When a neutral O vacancy in AgMnVO4 (space group Pnma) (O-rich) is calculated with r²SCAN+U, the formation energy is 4.25 eV.

We ran r2SCAN meta-GGA on Ba2Hf7O16 (space group R-3) and found that its theoretical band gap is 4.59 eV.

We ran r2SCAN meta-GGA on Ti6Ga2P (space group P-62m) and found that its shear modulus is 83 GPa and its Young's modulus is 207 GPa.

We ran r2SCAN meta-GGA on Co2Ca3O6 (space group R-3c, rhombohedral) and found that its volume is 11.1 Å³/atom.

When Cd incorporated on the Ga sublattice (CdGa) in Al7GaN8 (space group Cm, monoclinic) is calculated with the study of a defect (r²SCAN, along one configuration coordinate), the width of the defect's emission band at half its height, at 300 K is 0.48 eV and the defect's Huang-Rhys factor is 6.2.

We ran r2SCAN meta-GGA on the (100) surface of tetragonal CaTiO3 (space group I4/mcm) and found that its adsorption energy of whole H2 in r2SCAN is -0.13 eV.

We ran r²SCAN+rVV10 on GeTe2 (space group P21/c, monoclinic) and found that its net magnetic moment is 0.00 μB/atom.

We ran r²SCAN+U on Pb2Mn2CrO9 (space group P-1) (remark: the magnetic order is undecided) and found that its largest atomic moment is 2.60 μB, its magnetisation is 0.38 T and its lead of parallel spins over the best other order is 0.0 meV per magnetic atom.